Simulation summary

Calculations on Se substituting for N (site 2 of 2) in Hf5C2N3 [C2/m] (1 in 9) with rSCAN yield a density of states within about 0.4 eV of the Fermi level of 0.230 states/eV per atom.
With r²SCAN, we obtain for MoTe2 [No. 11] a density of states within about 0.4 eV of the Fermi level of 0.325 states/eV per atom.
Calculations on the neutral Ti vacancy (V(Ti)) (site 2 of 2) in ordered Hf0.2Ti0.8N [No. 12] (30-atom simulation cell) with LDA yield a density of states within about 0.4 eV of the Fermi level of 0.329 states/eV per atom.
Calculations on Ni3RuSi8 [Pm-3m] with optB88-vdW (remark: doubtful) yield a density of states within about 0.4 eV of the Fermi level of 0.230 states/eV per atom.